First-principles data

Task: estimate the HSE06 result for Mg₂BeHgZn₂TeS₅ [No. 1] (remark: doubtful: it includes the strain energy of another functional's geometry).
Answer: mixing energy relative to Mg₂BeHgZn₂Te₆ and Mg₂BeHgZn₂S₆ in the C2 structure 12.22 meV atom⁻¹